Simulation summary

Formula  System  Method  Remark  log10[r_uptake(bare Si)/r_uptake(dried SiO₂)] at 400 °C (lower bound)  log10[r_uptake(bare Si)/r_uptake(dried SiO₂)] at 500 °C (lower bound)  log10[r_uptake(bare Si)/r_uptake(dried SiO₂)] at 600 °C (lower bound)  Upper bound on the difference in log10 uptake rate at 400 °C (bare Si minus dried SiO₂)  Upper bound on the difference in log10 uptake rate at 500 °C (bare Si minus dried SiO₂)  Upper bound on the difference in log10 uptake rate at 600 °C (bare Si minus dried SiO₂)
bare Si(100), with buckled dimers (p(2×2)) versus dried amorphous SiO2, with strained, exposed Si and 1.4 free OH per nm²  initial uptake of PCl3 with no inhibitor, precursor at 10 Pa  transition-state theory on rev-vdW-DF2//r2SCAN+rVV10 (no better than guessing on published processes)  this method missed its lab check on sticking probabilities; first steps on ideal surfaces, not a film's selectivity; one patch of a glass that a learned potential made; the limits are for a further step that takes 1 s or no time; the slab has a lower form; this approach missed its lab check on selectivity; uptake on bare Si may be too high  5.2  5.1  4.7  8.0  9.2  9.1